Computed values

Formula, Functional, Remark, Energy at the step's foot relative to the terrace [eV]
one adsorbed Cu atom at an A-type step (square microfacet) of Cu(111) with an alternating Cu–In step edge, DFT (PBEsol), "the adatom is metastable, as it's lower once it enters or rearranges the surface; the added element's arrangement is assumed", -0.703